| formula | case | functional | remark | result |
|---|---|---|---|---|
| the aqueous equilibrium [TiO(H2O)5]²⁺ + C2H4O2 ⇌ [TiO(C2H4O2)(H2O)4]²⁺ + H2O | ligand, in any protonation state: acetate | PBE0-D3(BJ)/SMD//B3LYP-D4 with 12 explicit outer waters | not checked against measurements, and ωB97M-V/SMD's mean absolute error on binding constants is 1.8 log units | log10 of the equilibrium constant at 25 °C -0.8 |
| polar orthorhombic (Pca21) Hf0.5Zr0.5O2 with Sr on 3.12% of the cation sites and compensating vacancies on 1.56% of the O sites | (001) film at -1% biaxial strain, one quasi-random Zr16Hf15SrO63 cell, single domain, axis 1 the long one and 3 along the polarization as counted from fluorite | GGA-PBEsol | not checked against measurements | piezoelectric constant d33,f of a clamped film (along its normal) -3.03 pm/V |